Computed values

Calculations on tetragonal rubidium manganese chloride (Rb₂MnCl₅) (I4mm, no. 107) with HSE06 hybrid DFT yield a calculated band gap of 1.88 eV. Calculations on monoclinic Y₅Ir₂ intermetallic (C2/c, no. 15) with r2SCAN meta-GGA yield an yttrium 4d occupation number per atom of 2.0, an yttrium 4d band centre (filled states only, Fermi level at zero) of -1.94 eV, an iridium 5d occupation number per atom of 8.1 and an iridium 5d band centre (filled states only, Fermi level at zero) of -2.82 eV. Calculations on trigonal Ta₃Cr₈In intermetallic (P3m1, no. 156) with r2SCAN meta-GGA yield an E_form of 0.16 eV/atom. Calculations on monoclinic V₂Rh₃Pt₄ intermetallic (C2/m, no. 12) with r2SCAN meta-GGA yield a closest V–Rh contact distance of 2.61 angstrom, a Pt–Pt nearest-neighbor distance of 2.68 angstrom and a closest Rh–Pt contact distance of 2.68 angstrom. Calculations on monoclinic lithium cadmium plutonium oxide (LiCdPuO₅) (C2/c, no. 15) with r2SCAN meta-GGA yield an effective hole mass parallel to b of 2.1 mₑ, a hole effective mass at 4 degrees from the crystallographic c direction of 4.1 mₑ and a hole mass 4° off the bc-plane normal of 21 mₑ. With r2SCAN+rVV10, we obtain for orthorhombic C₆H₁₂BNO₆ (C222₁, no. 20) an E_form of -0.75 eV/atom. With r2SCAN+rVV10, we obtain for trigonal thallium terbium cadmium chloride (TlTbCdCl₆) (P3̄1c, no. 163) an E_form of -1.94 eV/atom. Calculations on BaCa2Au6 (Immm) with r2SCAN meta-GGA yield a magnitude of C_Q(Ca) of 0.724 MHz and a position of the highest-frequency peak in the calcium NQR spectrum of 0.148 MHz.